Crystal & Case & Theory & Remark & Average length of the stretching bonds [Å] \\
\hline
Ru(0001) with 0.25 ML of O in hcp hollows, (2×2) & band of the C-H stretch of CH3 bonded to Al and Ru (the higher in wavenumber of 2 such; one mode per cell) at the reacting site after the step AlMe3 → AlMe2* + Me*, 1.0 nm² cell & PBEsol & the product may have lower forms & 1.108 \\